Computed values

When KBa2IO6 (Fm-3m) is calculated with G0W0 with spin-orbit coupling, the calculated bandgap is 5.74 eV.
When caesium tetraiodoaluminate (I-42m, no. 121) is calculated with r2SCAN+rVV10, the calculated bandgap is 3.89 eV.